Computed values

## Au1 Cu2 Sn1 [Ama2], (100) face, 4.4-Å-thick slab
PBE results
work function: 4.5 eV

## Ga3 P1 Sb2 [Imm2]
r2SCAN results
lattice constant a: 4.175 Å
lattice constant b: 12.52 Å
lattice constant c: 5.896 Å

## La1 Lu1 O2 S1 [P3m1], Ca substitutional on La (CaLa), biaxially strained by +1.5% in the ordered crystal's own (0001) plane, 1 out of 7
PBE results
net spin moment of the cell: 1 μB
largest spin moment on one atom: 0.164 μB

## Cu5 Ir1 [C2/m], (100) face, 12.5-Å-thick slab
PBEsol results
surface energy: 1.8 J/m2

## Si2 Sn1 [P3m1], neutral missing Sn atom (VSn) (site 1 of 4), periodic cell with 36 atoms
PBEsol results
density of states within about 0.4 eV of the Fermi level: 0.225 states/eV per atom

## zinc-blende Si0.5Ge0.5, (110) face, H-terminated 7.9 Å slab
HSE06 results
ionization energy: 5.0 eV

## Al2 O3 [R-3], neutral missing Al atom (VAl) (site 1 of 3), supercell of 70 atoms, under oxygen-rich conditions
r2SCAN results
formation energy: 5.2 eV

## ordered Ta0.5Nb0.5N [P-6m2], neutral Nb antisite on the Ta site (NbTa), periodic cell with 36 atoms
vdW-DF-cx results
density of states within about 0.4 eV of the Fermi level: 0.092 states/eV per atom